Calculated properties

## amorphous Al2O3 with 7.2 OH per nm², H2 adsorbed on a full inhibitor layer of acetylacetone (enol) (bound by Hacac + OH* → C5H7O2* + H2O; 3.6 per nm²), 1.11 nm² cell
r²SCAN+rVV10 results
remark: this method missed its lab check on layers' densities and losses; one patch of a glass that a learned potential made; the slab has a lower form
molecular ΔE_ads (negative for binding): -0.14 eV

## a-SiO2 with an OH site density of 4.1 sites/nm², acetylacetone (enol) adsorbed, 1.45 nm² cell
optB88-vdW//r²SCAN+rVV10 results
remark: not checked against measurements; one patch of a glass that a learned potential made; the slab has a lower form
molecular ΔE_ads (negative for binding): -1.32 eV

## 2×1 reconstruction of the Si0.5Ge0.5 (100) surface terminated with one chlorine per dimerized atom, BCl3 adsorbed, 1.22 nm² cell
HSE06-D3(BJ)//r²SCAN+rVV10 results
remark: not checked against measurements; one random arrangement of the alloy
molecular ΔE_ads (negative for binding): -0.31 eV

## clean tungsten (110) surface, tetrakis(dimethylamido)hafnium adsorbed on a full inhibitor layer of trimethylamine (bound by NMe3 → C3H8N* + ½ H2; 3.4 per nm²), less one molecule per cell,, 1.48 nm² cell
r²SCAN+rVV10 results
remark: not checked against measurements
molecular ΔE_ads (negative for binding): -0.90 eV

## O-terminated TiN(111) with 1 ML O on the sites of the next N layer and H on 1/3 of the O atoms, trimethylaluminium adsorbed, 0.93 nm² cell
r²SCAN+rVV10 results
remark: not checked against measurements
molecular ΔE_ads (negative for binding): -1.70 eV

## a-HfO2 with an OH site density of 6.7 sites/nm², (cyclopentadienyl)tris(dimethylamido)hafnium adsorbed on a full inhibitor layer of trichloro(propyl)silane (bound by Si(nPr)Cl3 + H* → SiC3H7Cl2* + HCl; 2.5 per nm²), 1.19 nm² cell
rev-vdW-DF2//r²SCAN+rVV10 results
remark: not checked against measurements; one patch of a glass that a learned potential made
molecular ΔE_ads (negative for binding): -0.73 eV

## amorphous Si3N4 with 4.3 NH2 and 4.3 NH per nm², methylsilane adsorbed, 1.16 nm² cell
optB88-vdW//r²SCAN+rVV10 results
remark: not checked against measurements; one patch of a glass that a learned potential made; the slab has a lower form
molecular ΔE_ads (negative for binding): -0.48 eV

## clean ruthenium (0001) surface, bis(ethylcyclopentadienyl)ruthenium adsorbed on a full inhibitor layer of 1,2,4-triazole (bound by triazole → C2H3N3*; 3.8 per nm²), 1.57 nm² cell
r²SCAN+rVV10 results
remark: not checked against measurements
molecular ΔE_ads (negative for binding): -0.89 eV

## clean copper (111) surface, H2O adsorbed on a full inhibitor layer of methanethiol (bound by MeSH → CH3S* + ½ H2; 6.1 per nm²), 1.48 nm² cell
rev-vdW-DF2//r²SCAN+rVV10 results
remark: r2SCAN+rVV10 missed its lab check on layers' densities and losses
molecular ΔE_ads (negative for binding): -0.24 eV

## a-TiO2 with an OH site density of 4.1 sites/nm², HfCl4 adsorbed, 1.46 nm² cell
HSE06-D3(BJ)//r²SCAN+rVV10 results
remark: not checked against measurements; one patch of a glass that a learned potential made
molecular ΔE_ads (negative for binding): -2.34 eV

## clean molybdenum (110) surface, MoOF4 adsorbed on a full inhibitor layer of butanethiol (bound by BuSH → C4H9S* + ½ H2; 5.9 per nm²), less one molecule per cell,, 1.54 nm² cell
rev-vdW-DF2//r²SCAN+rVV10 results
remark: not checked against measurements; it binds more strongly between the inhibitors; the adsorbed precursor is ionized, so this holds only at about one per cell
molecular ΔE_ads (negative for binding): -1.23 eV

## buckled-dimer p(2×2) phase of the clean (100) face of silicon, PH3 adsorbed, 1.18 nm² cell
optB88-vdW//r²SCAN+rVV10 results
remark: not checked against measurements
molecular ΔE_ads (negative for binding): -1.15 eV

## Cu2O(100) with 5.6 bridging OH per nm² (a model of copper's native oxide), dicarbonyl(cyclopentadienyl)cobalt adsorbed, 1.43 nm² cell
HSE06-D3(BJ)//r²SCAN+rVV10 results
remark: not checked against measurements
molecular ΔE_ads (negative for binding): -0.86 eV

## model native oxide of W: a-WO3, 4.1 OH nm⁻², (dimethylamino)trimethylsilane adsorbed, 1.46 nm² cell
HSE06-D3(BJ)//r²SCAN+rVV10 results
remark: not checked against measurements; one patch of a glass that a learned potential made
molecular ΔE_ads (negative for binding): -0.64 eV

## bare (001) face of TiSi2 in the C54 structure (Strukturbericht notation), tricarbonyl(trimethylenemethane)ruthenium adsorbed on a full inhibitor layer of butanethiol (bound by BuSH → C4H9S* + H*; 5.1 per nm²), 1.57 nm² cell
rev-vdW-DF2//r²SCAN+rVV10 results
remark: not checked against measurements; the slab has a lower form
molecular ΔE_ads (negative for binding): -0.33 eV

## a-Ta2O5 with an OH site density of 4.7 sites/nm², MoO2Cl2 adsorbed on a full inhibitor layer of butylphosphonic acid (bound by BuPO3H2 + OH* → PC4H10O3* + H2O; 4.7 per nm²), 1.27 nm² cell
HSE06-D3(BJ)//r²SCAN+rVV10 results
remark: not checked against measurements; one patch of a glass that a learned potential made; the slab has a lower form
molecular ΔE_ads (negative for binding): -0.58 eV